Calculated properties

Formula	Symmetry	System	Functional	Remark	Result
Aurivillius-phase SrBi2Ta2O9	Cmc21	Na on Sr's site, with the pure elements as reservoirs	rev-vdW-DF2 with HSE06 band edges	not checked against measurements	formation energy with Fermi level in mid gap 3.71 eV; most stable charge with Fermi level in mid gap -1 e
Ga3AlP4	P-43m	Na on Al's site, an ordered alloy, with the pure elements as reservoirs	rev-vdW-DF2 with HSE06 band edges	not checked against measurements	formation energy with Fermi level in mid gap 2.98 eV; most stable charge with Fermi level in mid gap -2 e
AlSb	-	Bi substituting for Al, with the pure elements as reservoirs	HSE06	not checked against measurements	formation energy with Fermi level in mid gap 1.91 eV; most stable charge with Fermi level in mid gap 0.00 e; formation energy with Fermi level at valence band top (charge +2) 1.04 eV; formation energy with Fermi level at valence band top (charge +1) 1.23 eV; formation energy with Fermi level at valence band top (charge 0) 1.91 eV
luzonite Ga3AlAs4	P-43m	Pt on Ga's site, an ordered alloy, with the pure elements as reservoirs	rev-vdW-DF2 with HSE06 band edges	not checked against measurements	formation energy with Fermi level in mid gap 1.90 eV; most stable charge with Fermi level in mid gap 0.00 e